formula & case & functional & remark & result \\
\hline
amorphous InGaZnO_x (In/Ga/Zn molar ratio 1/2/1) & O atom (neighbours Ga at 1.90 Å (which has 4 O), In at 2.15 Å (6 O), In at 2.25 Å (5 O)), quenched, defect-free, sample ID 3, 1 eV broadening applied, energy calibrant: measured ZnO peak & r2SCAN with half a core hole & such values missed their lab check; a learned potential made the glass & oxygen K-edge XAS onset (0.25 Mb cross-section threshold) 531.71 eV; center of gravity of the O K-edge absorption from 528 to 548 eV 538.35 eV; O K-edge XAS peak position (1st of 3 peaks) 533.6 eV; hν at the 2nd of 3 O K-edge absorption maxima 538.4 eV; O K-edge XAS peak energy E_peak (3rd of 3) 544.5 eV \\
amorphous In2O3 & O atom (of a hydroxyl; neighbours In at 2.16 Å (which has 5 O), In at 2.33 Å (5 O), In at 2.34 Å (6 O); H at 0.967 Å; 0.97 Å from the defect) at interstitial H (charge +1; as a hydroxyl; nearest metals In at 2.7 Å, In at 2.7 Å, In at 2.7 Å, In at 2.8 Å and In at 2.9 Å), 1 eV line broadening, absolute energy scale set by the measured peak of ZnO & r2SCAN with a full core hole & such values missed their lab check; a learned potential made the glass & oxygen K-edge XAS onset (0.25 Mb cross-section threshold) 533.17 eV; center of gravity of the O K-edge absorption from 528 to 548 eV 539.26 eV; O K-edge XAS peak position (1st of 2 peaks) 535.5 eV; hν at the 2nd of 2 O K-edge absorption maxima 538.9 eV \\
amorphous In-Ga-Zn oxide (In:Ga:Zn = 1:1:4) & O atom (neighbours Ga at 1.82 Å (which has 4 O), Zn at 1.89 Å (4 O), Zn at 1.94 Å (4 O)), defect-free, quenched sample 4, 1 eV broadening, energy scale calibrated to ZnO's measured peak & r2SCAN with a full core hole & such values missed their lab check; a learned potential made the glass & oxygen K-edge XAS onset (0.25 Mb cross-section threshold) 532.10 eV; center of gravity of the O K-edge absorption from 528 to 548 eV 538.77 eV; O K-edge XAS peak position (1st of 2 peaks) 536.7 eV; hν at the 2nd of 2 O K-edge absorption maxima 539.1 eV \\
low-density amorphous InGaZnO4 (4.75 g/cm³) & O atom (neighbours Zn at 1.96 Å (which has 4 O), In at 2.11 Å (5 O), In at 2.13 Å (5 O), Zn at 2.32 Å (4 O)), quenched, defect-free, sample ID 3, 1 eV broadening applied, energy calibrant: measured ZnO peak & LAK with a full core hole on r2SCAN geometries & such values missed their lab check; a learned potential made the glass & oxygen K-edge XAS onset (0.25 Mb cross-section threshold) 531.56 eV; center of gravity of the O K-edge absorption from 528 to 548 eV 538.17 eV; O K-edge XAS peak position (1st of 3 peaks) 535.3 eV; hν at the 2nd of 3 O K-edge absorption maxima 539.6 eV; O K-edge XAS peak energy E_peak (3rd of 3) 545.1 eV \\
amorphous InGaZnO_x (In/Ga/Zn molar ratio 4/2/3) & O atom (neighbours Ga at 1.82 Å (which has 4 O), Ga at 1.83 Å (4 O), In at 2.20 Å (6 O)), quenched, defect-free, sample ID 3, 1 eV broadening applied, energy calibrant: measured ZnO peak & r2SCAN with a full core hole & such values missed their lab check; a learned potential made the glass & oxygen K-edge XAS onset (0.25 Mb cross-section threshold) 532.43 eV; center of gravity of the O K-edge absorption from 528 to 548 eV 538.96 eV; O K-edge XAS peak position (1st of 3 peaks) 534.6 eV; hν at the 2nd of 3 O K-edge absorption maxima 537.2 eV; O K-edge XAS peak energy E_peak (3rd of 3) 546.5 eV \\
amorphous Ga2O3 & mean spectrum of 8 random O atoms, quenched, defect-free, sample ID 2, 1 eV broadening applied, energy calibrant: measured ZnO peak & r2SCAN with a full core hole & such values missed their lab check; a learned potential made the glass & oxygen K-edge XAS onset (0.25 Mb cross-section threshold) 532.90 eV; center of gravity of the O K-edge absorption from 528 to 548 eV 538.90 eV; O K-edge XAS peak position (1st of 2 peaks) 534.5 eV; hν at the 2nd of 2 O K-edge absorption maxima 538.6 eV \\
amorphous InGaZnO_x (In/Ga/Zn molar ratio 1/3/6) & O atom (neighbours Ga at 1.76 Å (which has 3 O), In at 2.08 Å (5 O), Zn at 2.11 Å (4 O); 3.23 Å from the defect) at an O vacancy (charge +2; the missing O was bonded to 2 Ga and 2 Zn; nearest metals Zn at 2.4 Å, Ga at 2.4 Å, Zn at 2.5 Å, Ga at 3.0 Å and Zn at 3.1 Å), 1 eV line broadening, absolute energy scale set by the measured peak of ZnO & LAK with a full core hole on r2SCAN geometries & such values missed their lab check; a learned potential made the glass & oxygen K-edge XAS onset (0.25 Mb cross-section threshold) 530.78 eV; center of gravity of the O K-edge absorption from 528 to 548 eV 538.37 eV; O K-edge XAS peak position (1st of 4 peaks) 532.3 eV; hν at the 2nd of 4 O K-edge absorption maxima 534.7 eV; O K-edge XAS peak energy E_peak (3rd of 4) 540.8 eV; O K-edge XANES peak energy (peak 4 of 4) 545.0 eV \\
a-InZnO (In:Zn = 1:1) & O atom (neighbours Zn at 1.95 Å (which has 4 O), In at 2.05 Å (5 O), In at 2.11 Å (6 O)), quenched, defect-free, sample ID 1, 1 eV broadening applied, energy calibrant: measured ZnO peak & r2SCAN with half a core hole & such values missed their lab check; a learned potential made the glass & oxygen K-edge XAS onset (0.25 Mb cross-section threshold) 531.29 eV; center of gravity of the O K-edge absorption from 528 to 548 eV 538.71 eV; O K-edge XAS peak position (1st of 4 peaks) 533.3 eV; hν at the 2nd of 4 O K-edge absorption maxima 537.5 eV; O K-edge XAS peak energy E_peak (3rd of 4) 542.9 eV; O K-edge XANES peak energy (peak 4 of 4) 545.6 eV \\
amorphous In-Ga-Zn oxide (In:Ga:Zn = 4:1:1) & O atom (neighbours In at 2.00 Å (which has 5 O), In at 2.06 Å (6 O), In at 2.19 Å (5 O)), defect-free, quenched sample 3, 1 eV broadening, energy scale calibrated to ZnO's measured peak & r2SCAN with half a core hole & such values missed their lab check; a learned potential made the glass & oxygen K-edge XAS onset (0.25 Mb cross-section threshold) 531.01 eV; center of gravity of the O K-edge absorption from 528 to 548 eV 538.59 eV; O K-edge XAS peak position (1st of 5 peaks) 532.6 eV; hν at the 2nd of 5 O K-edge absorption maxima 535.9 eV; O K-edge XAS peak energy E_peak (3rd of 5) 538.9 eV; O K-edge XANES peak energy (peak 4 of 5) 542.4 eV \\
amorphous InGaZnO_x (In/Ga/Zn molar ratio 3/1/1) & O atom (of those within 4 Å) whose 1s level changes most at an O vacancy (charge 0) & LAK with a full core hole on r2SCAN geometries & such values missed their lab check; a learned potential made the glass; some sites may ionize in a larger cell; some sites include a lasting rearrangement of the glass & O K-edge XAS leading-edge position at a cross section of 0.25 Mb, averaged across 16 absorbing sites, with 1 eV broadening and energies calibrated to the measured ZnO peak 531.69 eV; O K-edge XAS leading-edge position at a cross section of 0.25 Mb, minimum over 16 absorbing sites, with 1 eV broadening and energies calibrated to the measured ZnO peak 530.08 eV; O K-edge onset (σ = 0.25 Mb, 1 eV broadening, calibrated to expt. ZnO peak, max. of 16 sites) 532.51 eV; O K-edge onset std. dev. (1σ, 16 sites) 0.62 eV; O K-edge onset for O bonded to 3 In (σ = 0.25 Mb, 1 eV broadening, calibrated to expt. ZnO peak, avg. of 3 sites) 530.69 eV; average O K-edge XAS onset for the 3 atoms with 3 In and 1 Ga nearest neighbors (σ_abs = 0.25 Mb, 1 eV broadening, calibrated against the measured peak of ZnO) 531.76 eV \\
amorphous InGaZnO_x (In/Ga/Zn molar ratio 5/1/3) & O atom (neighbours Zn at 1.94 Å (which has 4 O), Zn at 1.98 Å (4 O), Zn at 2.01 Å (4 O), In at 2.28 Å (6 O)), quenched sample #2, defects: none, rearranged to lower energy, broadening: 1 eV, energy calibration: measured ZnO peak & r2SCAN with a full core hole & such values missed their lab check; a learned potential made the glass & oxygen K-edge XAS onset (0.25 Mb cross-section threshold) 531.84 eV; center of gravity of the O K-edge absorption from 528 to 548 eV 538.49 eV; O K-edge XAS peak position (1st of 3 peaks) 534.6 eV; hν at the 2nd of 3 O K-edge absorption maxima 536.9 eV; O K-edge XAS peak energy E_peak (3rd of 3) 542.9 eV \\
amorphous In-Ga oxide (In:Ga = 3:1) & O atom (neighbours Ga at 1.82 Å (which has 4 O), In at 2.14 Å (5 O), In at 2.19 Å (5 O)), defect-free, quenched sample 3, 1 eV broadening, energy scale calibrated to ZnO's measured peak & r2SCAN with a full core hole & such values missed their lab check; a learned potential made the glass & oxygen K-edge XAS onset (0.25 Mb cross-section threshold) 531.69 eV; center of gravity of the O K-edge absorption from 528 to 548 eV 538.56 eV; O K-edge XAS peak position (1st of 4 peaks) 533.9 eV; hν at the 2nd of 4 O K-edge absorption maxima 538.1 eV; O K-edge XAS peak energy E_peak (3rd of 4) 541.0 eV; O K-edge XANES peak energy (peak 4 of 4) 545.0 eV \\
amorphous InGaZnO_x (In/Ga/Zn molar ratio 1/3/2) & O atom (of those within 4 Å) whose 1s level changes most at an O vacancy (charge 0) & LAK with a full core hole on r2SCAN geometries & such values missed their lab check; a learned potential made the glass & average O K-edge XAS onset for the 3 atoms with 1 In and 2 Ga nearest neighbors (σ_abs = 0.25 Mb, 1 eV broadening, calibrated against the measured peak of ZnO) 531.88 eV; O K-edge onset for O bonded to 1 In + 2 Ga + 1 Zn (σ = 0.25 Mb, 1 eV broadening, calibrated to expt. ZnO peak, avg. of 3 sites) 532.22 eV; mean O K-edge centroid energy for 16 sites (528–548 eV window, 1 eV broadening, calibrated against the experimental ZnO peak) 538.63 eV; min E_centroid across 16 sites for O K-edge XAS (528–548 eV, 1 eV broadening, calibrated on the measured ZnO peak) 538.25 eV; highest of 16 site-resolved oxygen K-edge absorption centroids (taken from 528 to 548 eV, spectra broadened by 1 eV and calibrated to the experimental ZnO peak) 538.92 eV; dispersion (1 s.d.) of oxygen K-edge X-ray absorption centroids across 16 sites 0.18 eV \\
amorphous InGaZnO_x (In/Ga/Zn molar ratio 10/1/1) & O atom (of a hydroxyl; neighbours In at 2.13 Å (which has 6 O), In at 2.25 Å (6 O), In at 2.34 Å (6 O); H at 1.008 Å; 1.01 Å from the defect) at interstitial H (charge +1; as a hydroxyl; nearest metals Zn at 2.2 Å, In at 2.6 Å, In at 2.7 Å, In at 2.8 Å and In at 2.9 Å), 1 eV line broadening, absolute energy scale set by the measured peak of ZnO & LAK with a full core hole on r2SCAN geometries & such values missed their lab check; a learned potential made the glass & oxygen K-edge XAS onset (0.25 Mb cross-section threshold) 533.27 eV; center of gravity of the O K-edge absorption from 528 to 548 eV 539.64 eV; O K-edge XAS peak position (1st of 2 peaks) 534.9 eV; hν at the 2nd of 2 O K-edge absorption maxima 540.0 eV \\
amorphous InGaZnO_x (In/Ga/Zn molar ratio 3/1/2) & O atom (neighbours Ga at 1.85 Å (which has 4 O), Zn at 1.94 Å (4 O), In at 2.06 Å (5 O)), quenched, defect-free, sample ID 3, 1 eV broadening applied, energy calibrant: measured ZnO peak & LAK with a full core hole on r2SCAN geometries & such values missed their lab check; a learned potential made the glass & oxygen K-edge XAS onset (0.25 Mb cross-section threshold) 532.08 eV; center of gravity of the O K-edge absorption from 528 to 548 eV 538.49 eV; O K-edge XAS peak position (1st of 3 peaks) 534.1 eV; hν at the 2nd of 3 O K-edge absorption maxima 536.6 eV; O K-edge XAS peak energy E_peak (3rd of 3) 542.3 eV \\
amorphous InGaZnO_x (In/Ga/Zn molar ratio 2/1/2) & O atom (neighbours Zn at 2.00 Å (which has 4 O), In at 2.13 Å (6 O), In at 2.13 Å (6 O), In at 2.61 Å (6 O)), quenched, defect-free, sample ID 3, 1 eV broadening applied, energy calibrant: measured ZnO peak & r2SCAN with a full core hole & such values missed their lab check; a learned potential made the glass & oxygen K-edge XAS onset (0.25 Mb cross-section threshold) 531.36 eV; center of gravity of the O K-edge absorption from 528 to 548 eV 538.25 eV; O K-edge XAS peak position (1st of 3 peaks) 532.8 eV; hν at the 2nd of 3 O K-edge absorption maxima 537.7 eV; O K-edge XAS peak energy E_peak (3rd of 3) 539.6 eV \\